Computed values

r²SCAN gives Pt₄NiY (space group Cmmm, orthorhombic) (remark: doubtful: it includes the strain energy of another functional's geometry) an alloy formation enthalpy from the P6/mmm parent compounds YNi₅ and YPt₅ of -67.79 meV atom⁻¹.
LDA predicts that Ba3GeO5 (space group I4/mcm) has a computed bandgap energy of 2.56 eV.
GGA-PBE gives LaYTa2O8 (space group C2) an electron effective mass m* of 1.14 mₑ.
r²SCAN predicts that the (110) surface of cristobalite-like GeSe2 (space group I-42d) (14.3 Å film) has an ionization potential (IP) of 6.36 eV.
GGA-PBEsol predicts that a neutral As vacancy (site 3 of 4) in In4GaAs4Sb (space group Cm) (30-atom cell, from the pure elements) has a formation enthalpy of 2.40 eV.
GGA-PBEsol predicts that neutral Sb on the Bi site (Sb_{Bi}) (site 2 of 3) in a sheet of Bi₃SbTe₆ (20-atom supercell) has a CBM depth below vacuum of 4.61 eV.
r²SCAN predicts that In5AlAs6 (space group P3m1) has a length of lattice vector a of 4.268 Å and a lattice parameter c of 20.92 Å.
GGA-PBEsol predicts that neutral P on the Ga site (P_{Ga}) (next to 1 As and 3 P) in Ga₃In₂P₂As₃ (space group Cm, monoclinic) (30-atom supercell) has a mean radial displacement of the defect's first coordination shell (positive outward) of 0.004 Å and a maximum host-atom displacement Δr_max of 0.094 Å.
LDA gives the (001) AlCu₃ surface (space group Pmmn, orthorhombic) (film 9.1 angstroms in thickness) a vacuum work function of 4.66 eV.
GGA-PBE gives a Bi-for-Sn substitution (Bi_{Sn}) in cubic SnNb₃ (1 in every 8 substituted) (remark: doubtful) a N(E) within ~0.4 eV of E_F of 1.000 states/eV per atom.
r²SCAN predicts that SiGe₂N₄ (space group P2₁/m, monoclinic) has a smallest interatomic separation of 1.726 Å.
GGA-PBE gives the (11-20) WC-type NbN surface (space group P-6m2, hexagonal) (film 10.4 angstroms in thickness) a vacuum work function of 4.05 eV. When NbN (phase not stated) is measured, the work function is 3.92 eV.